Calculated properties

When monolayer SnSe (SnS type) (at +2% biaxial strain, relaxed from a polar start) is calculated with DFT (LDA) (remark: not checked against measurements), the VBM relative to the vacuum level above is -4.571 eV and the vacuum-aligned CBM (top-side vacuum reference) is -3.794 eV.